| crystal | space group | system | functional | remark | result |
|---|---|---|---|---|---|
| La3Mg4 | I4/mmm | La_i (q = 0), lanthanum-rich, 35 atoms/cell | PET-OMAD-S (machine-learned potential) | - | formation energy 1.1 eV |
| S6Se2Sn3Ti | P-3m1 | V_Sn (q = 0) (next to 3 S and 3 Se), 36-atom simulation cell | r2SCAN meta-GGA | - | calculated maximum gap around the Fermi energy 0.679 eV; calculated E_LUMO − E_HOMO 0.679 eV |
| Al2CO | I-42d | neutral H interstitial, 32-atom cell | TASK | - | calculated maximum gap around the Fermi energy 2.542 eV; calculated E_LUMO − E_HOMO 0.000 eV |
| HfS4Sr2 | Pbam | (100) slab, 10.9 Å thick film | HSE06 hybrid DFT | - | E_vac − E_CBM 3.3 eV |
| FrLiPo | P4/nmm | Pt_Li, 1-in-8 replacement | AM05 | doubtful: the moment doesn't fit the electron count, so bands are partly filled on this k-mesh | cell spin magnetic moment 0.842 Bohr magnetons; highest spin magnetic moment among all atomic sites 0.329 Bohr magnetons |
| TiSn2PtSe8 | P2/m | neutral Se-on-Sn antisite (site 2 of 2), 24-atom cell | r2SCAN+rVV10 | - | average nearest-neighbor outward relaxation at the defect site -0.048 Å; largest displacement of a host atom 0.098 Å |
| Ca2CuO3 | Immm | - | r2SCAN meta-GGA | - | density of states within about 0.4 eV of the Fermi energy 0.127 states/eV per atom |
| CoGeLaN | P4/nmm | (100) slab, 3.8 Å thick film | DFT (PBEsol) | - | E_vac − E_F 3.2 eV |